rev-vdW-DF2//r2SCAN+rVV10 run on amorphous SiO2 with a surface concentration of 1.4 free –OH sites/nm², etch step (*O)SiF3 + HF(g) + H2O(g) → *OH + H2O(g) + SiF4(g) (HF breaking the last Si-O back bond, with H2O as the proton's relay; once the site has reacted with 2 HF), surface Si with pre-reaction bonds to F of 1.56, 1.57 and 1.58 Å and to O of 1.59 Å, of which the 1.59 Å one breaks, lateral cell area 1.45 nm² (remark: r2SCAN+rVV10 missed its lab check on barriers; a higher saddle may lie on the way; one patch of a glass that a learned potential made; one site of one small amorphous model; the saddle covers only a later part of the step; the saddle covers only part of the step; the surface is metastable, as it has a lower form) finished: reverse barrier (from the adsorbed products) = 0.42 eV
HSE06 run on V_O defect in the interface region of Al2O3 on GaN(0001), 1.1 Å into the amorphous Al2O3 from interface 2, the N face, (000-1), of GaN against Al2O3, total charge 0, reaction: among the atoms of the O vacancy + H2, a step that breaks O-Al, Al-O, Al-Al, Al-H and O-H and forms Al-O, Al-H, Al-H, Al-O, Al-H, Al-O and Al-H (remark: one path at one site in one model; a more direct path may be much lower; not checked against measurements) finished: reverse barrier = 2.33 eV
rev-vdW-DF2//r2SCAN+rVV10 run on mono-Cl-terminated Si(100)-(2×1) (one Cl bonded to each dimer atom), etch step (*Ge)2(*GeCl)SiCl + Cl(g) → (*Ge)2SiCl2 + *GeCl• (Cl• breaking the Si-Ge dimer bond, from the Si side; Ge in place of three of the site's Si neighbours), 1.18 nm² supercell (remark: r2SCAN+rVV10 missed its lab check on barriers; its electronic state is in doubt; other bonds change too; semilocal DFT tends to lower or remove radicals' barriers; the etchant has already bound at the start; the saddle covers only part of the step; the saddle may be that of another motion) finished: reverse barrier = 0.41 eV
r2SCAN+rVV10 run on O vacancy near the interface of SiO2 on relaxed Si0.25Ge0.75(001), 0.1 Å into the Si0.25Ge0.75 from interface 1, total charge 0, reaction: Si-Si + H2 → Si-H + H-Si (remark: one path at one site in one model; not checked against measurements) finished: reverse barrier = 1.66 eV
LC-ωPBE run on SiO2 on Si0.75Ge0.25(001) strained to Si, Si dangling bond (backed by two Si and one Ge, a centre of the Pb family) near the interface, 0.9 Å into the Si0.75Ge0.25 from interface 1, total charge 0, reaction: Si• + NH3 → Si-NH2 + H (remark: one path at one site in one model; the bonds that change differ from those named; the released atom ends up bonded, not free; may include a change elsewhere in the stack; the products have a lower arrangement; not checked against measurements) finished: reverse barrier = 0.81 eV
HSE06 run on oxygen atom at a regular site near the amorphous HfO2/amorphous InGaZnO4 interface, 4.1 Å into the amorphous InGaZnO4 from interface 2, total charge +1, reaction: O-H → H on another O, sought towards the channel's middle (remark: one path at one site in one model; the end is hardly a minimum; the products have a lower arrangement; not checked against measurements) finished: reverse barrier = 0.00 eV, reaction energy (final less initial state) = 0.68 eV
r2SCAN+rVV10 run on (2×1)-reconstructed Ge(100) surface with each dimer atom capped by a single Br, etch step (*Ge)2GeBr2 + HF(g) → (*Ge)GeBr2F + *GeH (HF breaking the Ge-Ge back bond; once the site has reacted with 1 Br2), cell area 1.28 nm² (remark: this method missed its lab check on barriers; a barrierless path may exist; a higher saddle may lie on the way; a ligand bridges two atoms, which the equation doesn't show; includes the strain of a crowded layer; other bonds change too; the saddle covers only a later part of the step; the saddle covers only part of the step) finished: reverse barrier = 0.44 eV
HISS run on oxygen vacancy near the a-HfO2/a-In2O3 interface, 0.0 Å into the amorphous HfO2 from interface 1, total charge +2, reaction: H in the O vacancy + H on a nearby anion → the vacancy + H2 (remark: one path at one site in one model; not checked against measurements) finished: reverse barrier = 0.17 eV
r2SCAN run on Si dangling bond back-bonded to two Si and one O near the HfO2/Si(001) interface, 0.4 Å into the Si from interface 1, the upper (001) face of Si against HfO2, total charge 0, reaction: Si-H → bare Si + H on a nearby anion (remark: one path at one site in one model; the products have a lower arrangement; the same calculation in HSE06 missed its lab check) finished: reverse barrier = 0.11 eV, reaction energy (final less initial state) = 1.63 eV
r2SCAN run on regular Si-N bond near the interface of Si3N4 on Si(001), 0.5 Å into the Si from interface 1, total charge 0, reaction: Si-N + H2O → Si-OH + H-N (remark: one path at one site in one model; not checked against measurements) finished: reverse barrier = 0.63 eV
r2SCAN run on regular Si–Si bond near the Si(001)/Si4O5N2 interface, 0.1 Å into the amorphous Si4O5N2 from interface 2, total charge 0, reaction: Si-Si + HF → Si-F + H-Si (remark: one path at one site in one model; not checked against measurements) finished: reverse barrier = 1.04 eV
r2SCAN run on V_O near the interface of m-HfO2 (001) over amorphous SiO2, 2.5 Å into the monoclinic HfO2 from interface 1, total charge 0, reaction: among the atoms of the O vacancy + H2, a step that breaks Hf-H and forms Hf-H and Hf-H (remark: one path at one site in one model; a more direct path may be much lower; a doubtful saddle; no saddle lies above both ends; the path dips below its end; the products have a lower arrangement; not checked against measurements) finished: reverse barrier = 0.95 eV
r2SCAN+rVV10 run on otherwise clean Si(001)-2×1 with rebonded SB steps, reaction H* + H* → H2(g) (recombinative desorption) at the two atoms of the upper terrace's last dimer (Ge-H and Ge-H), 4.73 nm² cell (remark: this method missed its lab check on barriers; a structure isn't fully relaxed; the steps were kept buckled, though a level form with spins is lower in some methods) finished: reverse barrier (from the adsorbed products) = 0.69 eV
r2SCAN+rVV10 run on a-InGaZnO4 with 6.9 OH/nm², etch step *Ga + *OH + HF(g) + HF(g) → *Ga-F + HF(g) + H2O(g) (HF turning OH into H2O, with a second HF as the proton's relay, with its F going to Ga), 1.16 nm² supercell (remark: not checked against measurements; a barrierless path may exist; a higher saddle may lie on the way; one patch of a glass that a learned potential made; the product is barely a minimum; the saddle covers only a later part of the step; the saddle covers only part of the step; the surface is metastable, as it has a lower form) finished: reverse barrier (from the adsorbed products) = 0.01 eV
r2SCAN run on O vacancy near the interface of SiO2 on a Si0.5Ge0.5(001) layer strained to the Si lattice, 0.9 Å into the Si0.5Ge0.5 from interface 1, total charge 0, reaction: Si-Si + H2 → Si-H + H-Si (remark: one path at one site in one model; not checked against measurements) finished: reverse barrier = 2.05 eV
r2SCAN+rVV10 run on GaN(0001), with OH on three in four of the top Ga atoms and H2O on the rest, reaction O-H* + Hf(NMe2)4 → O-Hf(NMe2)3* + HNMe2 (first ligand exchange), 1.05 nm² supercell (remark: this method missed its lab check on barriers; a barrierless path may exist; a lower path may exist; other bonds change too; the polar slab has an unscreened field) finished: reverse barrier (from the adsorbed products) = 1.59 eV
HISS run on an O vacancy near the interface of amorphous Al2O3 on amorphous SiO2, 5.2 Å into the amorphous Al2O3 from interface 1, total charge +1, reaction: H in the O vacancy → the vacancy + H on a nearby anion (remark: one path at one site in one model; the products have a lower arrangement; not checked against measurements) finished: reverse barrier = 0.39 eV, reaction energy (final less initial state) = 3.06 eV
HSE06-D3(BJ)//r2SCAN+rVV10 run on α-phase Al2O3(0001) surface after hydroxylation, with an areal density of bridging OH of 15.3 nm⁻², reaction O-H* + Mo(NtBu)2(NMe2)2 → O-Mo(NtBu)2(NMe2)* + HNMe2 (first ligand exchange), 1.37 nm² supercell (remark: r2SCAN+rVV10 missed its lab check on barriers; other bonds change too) finished: reverse barrier (from the adsorbed products) = 0.40 eV
HSE06 run on a Ga dangling bond (backed by two As and one O) near the interface of Al2O3 on Ga-terminated GaAs(001), 0.5 Å into the GaAs from interface 2, the lower cation-terminated (001) face of GaAs against Al2O3, total charge +1, reaction: Ga-H + H in a bond of the channel → bare Ga + H2 (remark: one path at one site in one model; the bonds that change differ from those named; not checked against measurements) finished: reverse barrier = 1.15 eV
r2SCAN+rVV10 run on Ir(111) clean surface, reaction AlHMe2 → AlMe2* + H* (dissociative adsorption), 1.02 nm² supercell (remark: this method missed its lab check on barriers; a higher saddle may lie on the way; other bonds change too; the saddle covers only a later part of the step; the saddle may be that of another motion) finished: reverse barrier = 0.20 eV
ωB97M-V//r2SCAN+rVV10 run on anatase TiO2(001) without adsorbates, etch step CF4(g) → CF3 (on 1 O and 1 Ti) + F (on 1 Ti) (CF4 breaking its C-F bond), 1.28 nm² supercell (remark: not checked against measurements; a higher saddle may lie on the way; the saddle covers only a later part of the step; the saddle covers only part of the step) finished: reverse barrier = 4.24 eV
r2SCAN run on N3≡Ga• dangling bond near the SiO2/GaN polar-face interfaces, 0.7 Å into the GaN from interface 1, the Ga face, (0001), of GaN against SiO2, total charge 0, reaction: among the atoms of Ga• + HCl, a step that breaks O-H and forms Ga-Cl (remark: one path at one site in one model; a more direct path may be much lower; a doubtful saddle; no saddle lies above both ends; the products have a lower arrangement; not checked against measurements) finished: reverse barrier = 0.00 eV
r2SCAN run on C3≡Si• dangling bond near the SiO2/4H-SiC(11-20) interface, 0.8 Å into the 4H-SiC from interface 1, total charge 0, reaction: Si• + H2 → Si-H + H (remark: one path at one site in one model; the end is hardly a minimum; the same calculation in HSE06 missed its lab check) finished: reverse barrier = 0.02 eV, reaction energy (final less initial state) = 0.65 eV
HSE06 run on O vacancy in the near-interface region of amorphous Al2O3 on (001)-oriented bixbyite In2O3, 0.0 Å into the amorphous Al2O3 from interface 2, total charge +1, reaction: H in the O vacancy → the vacancy + H on a nearby anion (remark: one path at one site in one model; the products have a lower arrangement; not checked against measurements) finished: reverse barrier = 1.06 eV, reaction energy (final less initial state) = 0.83 eV